Computed values

* CaInN (P4/nmm): DFT (LDA) mean atomic volume 17 Å³ per atom
* Zn₂PN₃ (Cmc2₁), -1% uniaxial deformation along [100]: DFT (r2SCAN) mean atomic volume 10 Å³ per atom
* B₄P₂AsSb (Amm2), external pressure of 5 GPa: PET-OMAD-S+D3(BJ) (machine-learned potential) mean atomic volume 13 Å³ per atom
* cubic ZnS, +3% uniaxial deformation along [110]: DFT (LDA) calculated bandgap 2.0 eV; vs measured: unstrained ZnS (sphalerite, F-43m): band gap 3.6 eV (at Γ)
* LiZnAs (P6₃mc): DFT (PBEsol) (remark: doubtful: two programs disagree under PBEsol) effective mass of electrons 0.09 m0
* Sc₃Zn₂Ga (P4/mmm): DFT (r2SCAN) mean atomic volume 19 Å³ per atom
* NbPt₂Zn₃ (P4/mmm): AM05 mean atomic volume 14 Å³ per atom
* ZnCdO₂ (P4̄m2): AM05 (remark: doubtful: it includes the strain energy of another functional's geometry) ΔH_mix relative to ZnO (F4̄3m) and CdO (F4̄3m) 23.22 meV per atom
* Y₂SeH₄ (R3̄m), in the unit cell of Y₂SH₄: r2SCAN+D3(BJ) calculated bandgap 1.6 eV
* HfWSn (I4/mmm): PET-MAD-S 1.6 (machine-learned potential) heat of formation 0.0 eV per atom
* Na2Cu2ZrTe4 (C2/m): HLE17 average DOS within approximately ±0.2 eV of the Fermi level 0.114 states/eV per atom
* LaPtBiO₆ (P312): QSGW calculated E_g (direct) 3.937 eV